Calculations on hexagonal perovskite barium nickelate with r²SCAN yield a bulk modulus B of 99 GPa. Calculations on trigonal AgPd₂Se₃ (space group #164) with Boltzmann equation in r²SCAN yield a wave-like tunneling fraction of the lattice thermal conductivity at room temperature from the Boltzmann transport equation with r2SCAN of 15.34 % and a mean relative spectral width of the phonon modes at room temperature from Boltzmann transport theory at the r²SCAN level of 2.98 %. Calculations on CaNiIn4 (space group Cmcm) with PBEsol yield a net spin moment of 0.00 μB per atom. Calculations on tetragonal Hf₃P (space group #86) with r²SCAN yield a photon-energy span of the hyperbolic band of 0.00 eV, a chroma C* of 4, a L* colour parameter of 78, an a* (CIE 1976 L*a*b*) of 0.00, a CIELAB yellow-blue coordinate b* of 4.3 and a lowest plasma energy ħω_p over all polarisations of 1.47 eV. Calculations on hexagonal MnRu₃ (space group #194) with r²SCAN yield an average volume per atom of 13.5 A^3/atom. Calculations on orthorhombic Tm₃Fe₂Ge₃ (space group #63) with r²SCAN (remark: 4f moments left out) yield a net spin moment of 0.00 μB per atom. Calculations on TiTaSi4 (space group Amm2) with r²SCAN yield a mass density of 6.53 g cm⁻³, a decomposition energy ΔEd (compound minus competing phases) of 104 meV/atom, an E_coh of 5.62 eV/atom and a DOS at EF of 0.42 per eV per atom. With r²SCAN, we obtain for the tetragonal Ta₂Ga (310) surface (space group #140) a workfunction of 3.96 eV. With r²SCAN, we obtain for DyPtSi (space group Pnma) (remark: 4f levels left out) a calculated Eg of 0.00 eV. With HSE06 with spin-orbit coupling where it matters, at 300 K, we obtain for ottemannite tin sesquisulfide (space group #62) a density of states effective mass of holes calculated with the HSE06 hybrid functional of 1.48 m_e and a m*_DOS,e (HSE06) of 2.63 m_e. With r²SCAN, we obtain for the trigonal TaCo₃Ga₂ (0001) surface (space group #164) a workfunction of 4.10 eV. Calculations on orthorhombic La₃SbN₂ (space group #59) with r²SCAN yield a shear modulus G of 31 GPa and a Young's modulus (Y) of 81 GPa.